crystal  symmetry  case  functional  remark  result
monoclinic Sc$_2$ZrNiCu$_2$Ga$_3$  Cm  -  HSE06  doubtful: it includes the strain energy of another functional's geometry  formation enthalpy -0.6 eV per atom
full-Heusler CrCo$_2$Ge  -  biaxially strained by -4.5% in the (110) plane  MVS  -  magnetic moment 1.0 μB/atom
tetragonal V$_7$Cr  I4/mmm  -  r2SCAN+rVV10  -  atomic volume 13 A^3/atom
tetragonal Fe$_6$SnSi  P4/mmm  -  MACE-MPA-0 (machine-learned potential)  -  atomic volume 12 A^3/atom
cubic CsSrH$_3$  Pm$\bar{3}$m  -  SevenNet-0 (machine-learned potential)  -  atomic volume 24 A^3/atom
monoclinic C$_{10}$H$_8$N$_2$  P2$_1$/c  -  LDA  doubtful  harmonic average of the effective mass of holes over crystal directions 4.602 m_0
monoclinic Mn$_2$Al$_3$Ga$_3$  P2/m  -  PET-OMat-S (machine-learned potential)  -  formation enthalpy -0.1 eV per atom
LaCuAl4Ge2  R-3m  -  N12  doubtful: it includes the strain energy of another functional's geometry  formation enthalpy -0.3 eV per atom